crystal & case & functional & remark & In 3d BE shift vs. mean In BE of the defect-free film [eV] \\
\hline
InGaZnO$_4$ in the amorphous phase & In atom (with a share of the trapped electrons; neighbours O at 2.19, 2.21, 2.27 and 2.40 Å; nearest metal Zn at 3.09 Å; 2.66 Å from the defect) at interstitial H (charge -1; as a hydroxyl; nearest metals Ga at 2.3 Å, Ga at 2.4 Å, Zn at 2.4 Å, In at 2.6 Å and Zn at 2.7 Å) & r2SCAN ΔSCF & not checked against measurements; a learned potential made the glass; it may ionize in a larger cell; metals trap two of the electrons, and in HSE06 such forms are almost never as stable as charge +1; includes a lasting rearrangement of the glass; without the cell's charged background, about 0.2 eV higher per unit of positive charge & -0.70 \\
amorphous In2O3 & In atom (neighbours O at 2.21, 2.23, 2.26, 2.27 and 2.32 Å; H at 1.86 Å; nearest metal In at 3.32 Å; 1.86 Å from the defect) at an O vacancy holding one H (charge +1; as H on metal; the missing O was bonded to 3 In; nearest metals In at 2.3 Å, In at 2.7 Å, In at 2.8 Å, In at 2.8 Å and In at 3.6 Å) & r2SCAN ΔSCF & not checked against measurements; a learned potential made the glass; without the cell's charged background, about 0.2 eV higher per unit of positive charge & 0.13 \\